DFT results

Al₂Sc₂YN₅ (R3m), (0001) biaxial strain, ε = -3% by r2SCAN => a 3.032 Å, length of lattice vector c 38.68 Å, density 4.898 g/cm³, nearest-neighbor distance averaged over all atoms 2.150 Å, min. Al–1NN distance 2.072 Å, largest Al–ligand distance in the first coordination shell 2.102 Å
CrIr2 (C2/m) by MACE-MPA-0 (machine-learned potential) => bulk modulus 296 GPa
Cd₂K₂STeSe (Cm), (001) biaxial strain, ε = +0.75% by PBEsol => atomic volume 31.1 Å³/atom
Ru₂MoZr₃Si₃ (Amm2), -1% uniaxial strain parallel to [001] by r2SCAN (remark: doubtful: the average over energy may be far from the value at the Fermi level itself, and can even change the other way) => density of electronic states g(E) within roughly 0.2 eV on either side of the Fermi level 0.330 states/eV per atom